Task: estimate the r²SCAN result for tetragonal GaCoGe2 (space group I4/mmm).
Answer: volume 16.6 Å³ per atom

Q: What does r2SCAN+rVV10 give for Bi2RuO5 (space group R-3m)?
A: The magnetic moment is 0.00 μB per atom.

Task: estimate the r2SCAN+rVV10 result for the (100) face of tetragonal Ba2Sb (space group I4/mmm).
Answer: work function 2.46 eV

Task: estimate the r²SCAN result for monoclinic BeCN2 (space group Cc).
Answer: bulk modulus 178 GPa

Task: estimate the HSE result for rhombohedral FeMn3BaF11 (space group R3c).
Answer: theoretical band gap 2.13 eV

Task: estimate the r2SCAN+U result for GeMo2O8 (space group C2/m) (no spin).
Answer: theoretical band gap 3.59 eV

Q: What does HSE give for orthorhombic Mn2SrAs2 (space group Pnma)?
A: The theoretical band gap is 1.68 eV.

Task: estimate the r2SCAN+rVV10 result for Fe4SnSe3S2 (space group C2/c).
Answer: formation energy -0.37 eV per atom

Task: estimate the r²SCAN result for triclinic Cu2WScC (space group P-1).
Answer: volume 13.2 Å³ per atom

Task: estimate the HSE result for Y2PtZrO6 (space group Cm).
Answer: theoretical least direct gap 3.42 eV and theoretical band gap with spin-orbit coupling 3.08 eV

Q: What does r2SCAN+D4 give for mattagamite (CoTe2)?
A: The density is 7.88 g/cm³, the energy above competing phases is -40 meV/atom and the states at Fermi level is 0.26 per eV per atom.
In experiments on it, the density is 8 g/cm³ (marcasite, from X-ray cell).

Q: What does r2SCAN+U+rVV10 give for monoclinic FeZnOCl3 (space group P21/c)?
A: The shear modulus is 8 GPa and the Young's modulus is 21 GPa.

Q: What does r²SCAN give for Ba6Si (space group Cmcm)?
A: The volume is 55.5 Å³ per atom.

Task: estimate the r²SCAN result for rhombohedral OsTlO3 (space group R-3).
Answer: formation energy -1.04 eV per atom

Task: estimate the r2SCAN+rVV10 result for triclinic Ga3S4 (space group P-1).
Answer: volume 21.7 Å³ per atom

Task: estimate the r²SCAN result for monoclinic SnSrCs2I6 (space group P21/c).
Answer: theoretical band gap 1.53 eV

Q: What does r²SCAN give for orthorhombic InRuCaGe2 (space group Pmmn)?
A: The formation energy is -0.42 eV per atom.

Task: estimate the r2SCAN+rVV10 result for the (0001) face of hexagonal Na6Cd2O8 (space group P-6m2) (remark: may be polar).
Answer: surface energy 0.80 J/m²

Task: estimate the r²SCAN result for triclinic GaY2LaO6 (space group P1).
Answer: density 5.67 g/cm³, energy above competing phases 31 meV/atom and cohesive energy 6.60 eV/atom

Task: estimate the r2SCAN+rVV10 result for tetragonal MgCN2 (space group I-42d).
Answer: volume 13.5 Å³ per atom

Q: What does r²SCAN give for orthorhombic ScPt2LiO6 (space group Cmmm)?
A: The volume is 10.9 Å³ per atom.

Q: What does r2SCAN+DMFT at 600 K with a fixed double counting give for orthorhombic Co2CrVSi2 (space group Pmc21)?
A: The magnetic ions' share of the states at the poorer edge of the gap by DMFT, taken as 0 if there is no gap or a wide band sets it is 0.00 %.

Q: What does r2SCAN+rVV10 give for Au3SbSe4 (space group Pm-3m)?
A: The density is 10.12 g/cm³, the energy above competing phases is 262 meV/atom, the cohesive energy is 3.01 eV/atom and the states at Fermi level is 0.52 per eV per atom.

Task: estimate the the RPA on the spins' coupling (on r2SCAN+U's orbitals) result for monoclinic VOF (space group P2/m).
Answer: lead of parallel spins by the RPA -64 meV per magnetic atom

Q: What does r²SCAN give for La4O5 (space group R-3m)?
A: The formation energy is -3.35 eV per atom.

Q: What does r2SCAN+U+rVV10 give for monoclinic H3O2Fe2As4F25 (space group C2/m)?
A: The volume is 13.4 Å³ per atom.

Task: estimate the r²SCAN result for monoclinic TiBO3 (space group C2/c).
Answer: shear modulus 76 GPa and Young's modulus 201 GPa

Task: estimate the r²SCAN result for Ni6Ir (space group R-3) (no spin).
Answer: volume 11.0 Å³ per atom

Q: What does r2SCAN+rVV10 give for triclinic Ta2IrO7 (space group P1)?
A: The formation energy is -2.38 eV per atom.

Task: estimate the r2SCAN+U+rVV10 result for monoclinic Ti2BiO5 (space group C2/m).
Answer: formation energy -2.74 eV per atom

Task: estimate the r²SCAN result for orthorhombic Hf2SiN4 (space group Pca21).
Answer: density 8.65 g/cm³, energy above competing phases 7 meV/atom and cohesive energy 6.89 eV/atom

Q: What does r²SCAN give for SiN (space group P63/mmc)?
A: The density is 2.91 g/cm³ and the cohesive energy is 5.55 eV/atom.
When SiN (phase not stated) is measured, the density is 3.17 g/cm³ (silicocyanogen, (Si2N2)x).